Computed values

Compound & Symmetry & System & Theory & Remark & Result \\
\hline
Ba$_2$PtSi & No. 38 & cesium at the barium position (Cs$_\text{Ba}$) (next to 6 Ba, 3 Pt and 4 Si), 1 in 16 & DFT (PBEsol) & - & DOS near E$_F$ (about ±0.4 eV) 0.624 states/eV per atom \\
CoNi$_3$Pt$_4$Si$_8$ & No. 6 & zinc at the platinum position (Zn$_\text{Pt}$) (site 1 of 4), 1 in 8 & SevenNet-0 (machine-learned potential) & - & energy of substitution 1.47 eV \\
Mo$_5$Ta$_3$ & No. 229 & neutral interstitial hydrogen atom (H$_\text{i}$), 32-atom cell, Ta-rich & mBEEF & doubtful: it includes the strain energy of another functional's geometry & ΔE$_f$ 0.18 eV \\
AuFeSb$_4$ & No. 14 & (0 1 0) face, 9.6 Å film & hybrid DFT (HSE06) & doubtful: it includes the strain energy of another functional's geometry & E$_{surf}$ 0.66 J m-2 \\